MnSiO3 (space group C2/c) by r²SCAN+U => formation energy -2.71 eV per atom; vs experiment: MnSiO3 (P-1): formation enthalpy -315.7 kcal/mol (298 K, crystalline)
LaAl3SiC4 (space group C2/m) by revTPSS => formation energy -0.28 eV per atom
Ca3CsGe4 (space group Pmmn) by r²SCAN => formation energy -0.60 eV per atom
Cu22MgCa6 (space group R3m) by r²SCAN => formation energy -0.07 eV per atom
tetragonal perovskite VPbO3 by r²SCAN+rVV10 => formation energy -2.17 eV per atom
Sc7ZrNiCuGe6 (space group P-1) by r²SCAN => formation energy -0.76 eV per atom
W6Cu6BiBa11O36 (space group P1) by r²SCAN+U => formation energy -2.38 eV per atom
HfInNiTe2 (space group Pmna) by r²SCAN => formation energy -0.49 eV per atom
NpCoC (space group P42/mmc) by r²SCAN => formation energy -0.16 eV per atom
Ni3Rh2AgGa4Bi (space group P4/nmm) by r²SCAN => formation energy -0.34 eV per atom
PtBiO (space group P4/nmm) by r²SCAN+rVV10 => formation energy -0.54 eV per atom
MgY3ONSe3 (space group P2_1/m) by r²SCAN+rVV10 => formation energy -2.30 eV per atom
Hg2(BF4)F3 (space group R-3) by HSE06+D3 => formation energy -2.06 eV per atom
Zn3CuMo6N2 (space group R32) by r²SCAN => formation energy -0.20 eV per atom
Hf2SiN4 (space group Fd-3m) by PBEsol => formation energy -1.33 eV per atom
ScSm2Ba3Li3O9 (space group C222_1) by r²SCAN+rVV10 => formation energy -3.06 eV per atom
Rh2LaCa2O7 (space group Cmc2_1) by r²SCAN+rVV10 => formation energy -2.37 eV per atom
TlPdAc (space group P-62m) by r²SCAN => formation energy -0.72 eV per atom
Ta4BC3 (space group Cmcm) by r²SCAN => formation energy -0.73 eV per atom
LiB32N32 (space group P-3m1) by r²SCAN+rVV10 => formation energy -1.37 eV per atom
Zr2N2Se (space group P6_3/mmc) by HSE06 => formation energy -1.80 eV per atom
HgBa2LiPSF2 (space group P222_1) by r²SCAN => formation energy -2.29 eV per atom
Co14La2B (space group P4_2/mnm) by r²SCAN => formation energy -0.05 eV per atom
Fe6GeTe3 (space group P6_3/m) by r²SCAN => formation energy 0.02 eV per atom